Computed values

compound	case	method	remark	result
near-interface oxygen vacancy in a-HfO₂/a-SiO₂	5.5 Å into the amorphous HfO2 from interface 1, at a site bonded to 3 Hf, Fermi level at the VBM of amorphous HfO2, against O2 molecules	HSE06 hybrid DFT	one site in one model; a lower structure may be missing; not checked against measurements	defect formation energy in charge state +2 -1.69 eV
low-density amorphous InGaZnO₄ (4.75 g/cm³)	Ga atom (bonded to 4 O at 1.82 to 1.88 Å) (the lower in coupling of 2 such), defect-free, quenched sample 4	HSE06 on r²SCAN geometries	such values missed their lab check; a learned potential made the glass	nuclear quadrupole coupling constant C_Q of ⁷¹Ga 14.9 MHz
elementary step SiH₂F* + * → SiHF* + H* on Mo(321)	-	rev-vdW-DF2	-	transition-state Si–H bond length for the bond being broken 2.02 Å; rigid-slab imaginary frequency at the first-order saddle point, given as a positive number 565 1/cm; net Bader charge of the adsorbate at the transition state -0.74 e; ZPE correction to the forward barrier -0.07 eV
elementary step PH₂* + * → PH* + H* on Rh(211)	-	harmonic transition-state theory on optB88-vdW//rev-vdW-DF2	the same calculation in rev-vdW-DF2 missed its lab check on barriers; no saddle, as the path falls straight to the products	log10 of the rate constant of the forward reaction in s⁻¹ at 200 °C 9.5; log10 of the rate constant of the forward reaction in s⁻¹ at 300 °C 10.0; log10 of the rate constant of the forward reaction in s⁻¹ at 400 °C 10.3; log10 of the reverse rate constant in s⁻¹ at 300 °C, per site at unit coverages -0.6